formula & space group & case & theory & remark & result \\
\hline
Ag4Au3Mg2 & C2/m & - & EAM (force field) & - & bulk modulus 97 GPa \\
half-Heusler PtTiGe & - & shear strain of +3.6% between the [001] and [110] directions & DFT (LDA) & - & hole mass (harmonic mean over directions) 0.636 m_e \\
ZrCs2ClBr5 & I4mm & - & PET-OMat-S (machine-learned potential) & - & lowest optical phonon at the zone centre (negative if imaginary) 13.98 cm⁻¹ \\
SnPb3S3Se & R3m & - & DFT-PBEsol & - & formation energy -0.5 eV per atom \\
AuAgTa3 & Fmm2 & Fmm2 ordered phase & EAM (force field) & doubtful: it relaxed to a cell whose proportions differ from the given one's by over 8% & shear modulus (Hill average) 45.17 GPa; Young's modulus (Hill average) 123.0 GPa; highest zone-centre vibration of the computed cell 155.9 cm⁻¹; energy relative to the I4mm order -2.282 meV/atom; Poisson's ratio (Hill average) 0.362; longitudinal speed of sound in a polycrystal 3.676 km/s \\
Bi4Ba5 & Cmce & - & SevenNet-0+D3(BJ) (machine-learned potential) & - & bulk modulus 24 GPa \\
CoRuMoNb & F-43m & under uniaxial strain of +1.2% in the [111] direction & DFT-r2SCAN & doubtful & volume 15 Å³ per atom \\
B2PN & Amm2 & - & r²SCAN+rVV10 & - & electron effective mass 0.40 electron masses \\
C9H7N5 & P-1 & at 1.5 GPa & DFT (LDA) & - & electron effective mass 2.67 electron masses \\
ZrRuFeSi & F-43m & - & DFT-r2SCAN & doubtful & electron effective mass 0.70 electron masses \\
C16H8Br8GaS4Se8 & C2/c & -0.5% uniaxial strain along [001] & r²SCAN+D3(BJ)-ATM & - & density of states within about 0.4 eV of the Fermi level 0.070 states/eV per atom \\
NiCs2IClBr2 & Pm & - & RS-DDH & - & computed band gap 4.3 eV \\
Pt3Rh & Pmmn & - & DFT-r2SCAN & doubtful & volume 15 Å³ per atom \\
AlCdCuO3 & Cm & - & DFT-r2SCAN & - & mean distance from the O site to its 4 nearest neighbours 2.042 Å \\
ZrPt3O & Pm-3m & cell parameters taken from Ti3ZrO & DFT-r2SCAN & - & shear modulus (Hill average) 34.10 GPa; Young's modulus (Hill average) 97.38 GPa; elastic constant C11 389.2 GPa; elastic constant C12 143.4 GPa; elastic constant C44 8.69 GPa; Poisson's ratio (Hill average) 0.428 \\
rutile VO2 & P42/mnm & +2.25% shear strain between [110] and [001] & MS2 & - & magnetic moment 0.3 μB per atom \\